Formula & Space group & Method & Result & observed \\
\hline
Ag$_{2}$WTe$_{4}$ & I$\bar{4}$2m & r2SCAN+rVV10 & density 6.92 g/cm³; energy above competing phases 113 meV/atom; cohesive energy 3.51 eV/atom & - \\
Be$_{2}$ZrF$_{8}$ & I4/m & r2SCAN0 & theoretical band gap 9.22 eV & - \\
MoRe3Al4 & P4mm & PBE & density 10.83 g/cm³; energy above competing phases -9 meV/atom; cohesive energy 5.75 eV/atom; states at Fermi level 0.35 per eV per atom & - \\
Sr$_{2}$Cu$_{3}$O$_{2}$(BO$_{3}$)$_{2}$ & C2/m & PBE & energy of formation -1.83 eV per atom & - \\
HfO2 & P4/nmm & PBE & energy of formation -3.22 eV per atom & HfO2 (phase not stated): formation enthalpy = -271 kcal/mol, or -3.92 eV/atom (298 K) \\
LaPd$_{5}$Au$_{2}$ & P4/mmm & r²SCAN & centre of the filled Au d states -3.82 eV & - \\
EuPd & Cmcm & r²SCAN & theoretical band gap 0.00 eV & - \\
BaFe$_{2}$O$_{4}$ & P2$_{1}$ & r2SCAN+U & theoretical least direct gap 3.41 eV & - \\
BiFe3O3(TeO3)3 & R3c & r2SCAN+U & volume 16.2 Å³ per atom & - \\
LiRuRhSb & P4/nmm & r²SCAN & bulk modulus 173 GPa & - \\
BaMn$_{3}$O$_{4}$ & P6$_{3}$mc & r2SCAN+U & energy of formation -2.13 eV per atom & - \\
Fe$_{3}$Sb & P6$_{3}$/mmc & PBE & net moment 1.87 μB per atom & - \\
GaCr$_{4}$Se$_{8}$ & F$\bar{4}$3m & r²SCAN & volume 21.7 Å³ per atom & - \\
CoTiF$_{8}$ & Cm & r2SCAN+U & largest atomic moment 3.24 μB; magnetisation 0.00 T; lead of parallel spins over the best other order -137 meV per magnetic atom & - \\
UCr$_{2}$Si$_{2}$ & I4/mmm & r²SCAN & density 7.78 g/cm³; energy above competing phases -118 meV/atom; cohesive energy 4.74 eV/atom; states at Fermi level 0.82 per eV per atom & - \\
KLiMg$_{2}$As$_{2}$ & P4/nmm & HSE06 & theoretical band gap 2.22 eV & - \\